Formula & Symmetry & System & Method & Remark & Result \\
\hline
amorphous oxide with a metal composition of In:Ga:Zn = 1:3:2 & - & Ga atom (bonded to 4 O; 3.70 Å from the defect) at an O vacancy holding one H (charge +1; as H on metal; the missing O was bonded to 2 In, 1 Ga and 1 Zn; nearest metals Ga at 1.7 Å, In at 2.1 Å, In at 2.6 Å, Zn at 2.6 Å and Ga at 3.7 Å) & r2SCAN & such values missed their lab check; a learned potential made the glass & ⁷¹Ga quadrupole coupling constant (C_Q) -18.8 MHz; EFG asymmetry parameter η 0.36 \\
diamond cubic Si & Fd-3m & Au on Si's site, charge +1, spin 1, about Cs symmetry, nucleus: Si with 4 Si at 2.35 to 2.36 Å, 5.95 Å from the atom with the most spin, mean of 2 alike & DD-PBE0 on HSE06 geometries & the ground state is unsure; the isotropic part lacks core polarization & ²⁹Si a$_{iso}$ -7.21 MHz; anisotropic part b of the silicon-29 hyperfine interaction (where A∥ = a + 2b) -1.99 MHz \\
bare Al(111) & - & O atom (in C5MoO5; bonded to C; one of 5 alike) of the adsorbed product of the step Mo(CO)6 → Mo(CO)5* + CO*, coverage 0.91 per nm² & r²SCAN ΔSCF on r²SCAN+rVV10 geometries & not checked against measurements; the product may have lower forms & chemical shift ΔE$_{b}$ of the O 1s photoelectron line against C-bonded O in Mo hexacarbonyl vapour, on adding the substrate's work function before adsorption -2.95 eV; initial-state part of the O 1s shift (relative to O bonded to C in gaseous hexacarbonylmolybdenum, after adding the adsorbate-free surface's work function) -0.54 eV; final-state (screening) part of the O 1s shift (relative to O bonded to C in gaseous hexacarbonylmolybdenum, after adding the adsorbate-free surface's work function) -2.41 eV \\
surface reaction SiH$_{2}$CH$_{3}$_ads → CH$_{3}$_ads + SiH$_{2}$_ads on tetragonal WSi$_{2}$(112), Si termination & - & - & r²SCAN+rVV10//rev-vdW-DF2 & the same calculation in rev-vdW-DF2 missed its lab check & activation barrier relative to the adsorbed reactant 0.89 eV \\
amorphous oxide with a metal composition of In:Ga:Zn = 10:1:1 & - & In atom (bonded to 6 O; 3.69 Å from the defect) at an O vacancy holding one H (charge -1; as H on metal; the missing O was bonded to 4 In; nearest metals In at 1.7 Å, In at 1.9 Å, In at 2.2 Å, In at 3.1 Å and In at 3.7 Å) & r2SCAN & not checked against measurements; a learned potential made the glass; it may ionize in a larger cell; metals trap two of the electrons, and in HSE06 such forms are almost never as stable as charge +1; without the cell's charged background, about 0.2 eV higher per unit of positive charge; with the core hole its sign may differ & initial-state contribution to the In 1s binding energy shift from the average over In atoms in the defect-free film 0.21 eV; initial-state In 1s core-level binding energy shift relative to the same atom in the defect-free structure 0.03 eV \\
Si/Al$_{3}$Ta(110) (Al-terminated surface) & - & Si coverage 1.4 atoms/nm², lowest-energy site & rev-vdW-DF2 & metastable, as a structure with a displaced host atom lies lower & lowest of the three vibrational frequencies of Si (host atoms fixed) 58 cm-1; middle of the three vibrational frequencies of Si (host atoms fixed) 202 cm-1; highest of the three vibrational frequencies of Si (host atoms fixed) 263 cm-1 \\
Ni substituting for Al at the Σ9 (221)[1-10] symmetric tilt grain boundary in CsCl-type NiAl & - & 1.35 solute atoms per nm² & PBEsol & not checked against measurements; a lower structure may exist & segregation energy at the most favorable site relative to the corresponding bulk NiAl site, negative if segregating -0.26 eV \\
gas-phase dissociative ionization e⁻ + AlMe2Cl → AlMe2 + Cl⁺ + 2 e⁻ & - & - & r²SCAN-D4//ωB97X-D3(BJ) & not checked against measurements & thermochemical threshold E$_{th}$(0 K) 18.23 eV \\
amorphous oxide with a metal composition of In:Ga:Zn = 2:1:1 & - & O atom (bonded to 1 In, 1 Ga and 1 Zn; 3.44 Å from the defect) at an O vacancy holding two H (charge +2; as one H on metal and a hydroxyl; the missing O was bonded to 2 Ga and 1 Zn; nearest metals Ga at 1.8 Å, Ga at 1.9 Å, Zn at 2.1 Å, Ga at 2.5 Å and Ga at 3.7 Å) & r2SCAN & such values missed their lab check; a learned potential made the glass & ¹⁷O C_Q 4.53 MHz; EFG asymmetry parameter η 0.66 \\
C on O's site with added F near the interface of amorphous Al2O3 on amorphous InGaZnO4 & - & 6.3 Å into the amorphous InGaZnO4 from interface 2 & HISS & one site in one model; shallow levels aren't counted; includes a wider rearrangement of the stack & equilibrium charge state for E$_{F}$ = E$_{VBM}$ of a-InGaZnO$_{4}$ 4 e; q at E$_{F}$ = E$_{CBM}$ of amorphous InGaZnO$_{4}$ 3 e \\
single Cu adatom on free-standing pristine monolayer h-BN under 2% biaxial tensile strain & - & adsorption site, 72-atom periodic sheet & r²SCAN+rVV10 & - & absolute HOMO level on the vacuum scale, atom side -4.20 eV; LUMO energy relative to the vacuum level on the atom's side -2.63 eV \\
few-layer WS$_{2}$ (4 layers, stacking order AbA CaC AcA CbC) & - & stacking written from the bottom layer up, anion sites capitalized & LDA & not checked against measurements; the LDA lacks long-range dispersion & interlayer binding energy per unit area per interface 12.28 meV/Å^2 \\